Simulation summary

Sr2AgGa3Al4 (P-4m2), Li substituting for Ag, 1 in 4 by PET-OMAD-S (machine-learned potential) -> ΔE_sub 0.2 eV
HfTaAg (P4/nmm), Mo substituting for Ta, 1 in 8 by MACE-MPA-0 (machine-learned potential) -> ΔE_sub -0.3 eV
V-Au-Cu compound VAu6Cu (No. 47), Ag_Cu center, site fraction 1/4 by r²SCAN -> ΔE_sub -0.2 eV
CaYAuSeTe2 (Cmcm), Mg substituting for Au, 1 in 6 by HSE (remark: doubtful: it includes the strain energy of another functional's geometry) -> ΔE_sub -0.6 eV
titanium tantalum vanadium carbide TiTa2V3C3 (No. 156), Mn_V center (site 1 of 3), site fraction 1/12 by PET-OMat-S (machine-learned potential) -> ΔE_sub 0.6 eV
Sc-Hf-Pd compound Sc3HfPd4 (No. 166), Zr_Hf center, site fraction 1/4 by GGA-PBEsol -> ΔE_sub 0.1 eV
Sc-Zr-Ni-Bi compound Sc4ZrNi2Bi (No. 69), Sb_Bi center, site fraction 1/4 by LDA (remark: doubtful: it includes the strain energy of another functional's geometry) -> ΔE_sub -0.7 eV
Hf-Rh-Ga compound HfRh4Ga3 (No. 123), Zn_Ga center (site 2 of 3), site fraction 1/12 by r2SCAN+SOC (remark: doubtful: it includes the strain energy of another functional's geometry) -> ΔE_sub 0.0 eV
CuY3SiS7 (No. 173), Se_S center (site 1 of 3), site fraction 1/28 by PET-OMat-S (machine-learned potential) -> ΔE_sub 0.5 eV
PbN3Br (No. 62), O_N center (site 3 of 3), site fraction 1/24 by r2SCAN+rVV10 -> ΔE_sub 0.5 eV
cerium iron phosphide CeFe2P2 (No. 139), Li_Ce center, site fraction 1/5 by HSE (remark: doubtful: it includes the strain energy of another functional's geometry) -> ΔE_sub 2.9 eV
Ti-Co-Al compound Ti4CoAl3 (No. 8), Ir_Co center, site fraction 1/5 by GGA-PBEsol -> ΔE_sub -1.1 eV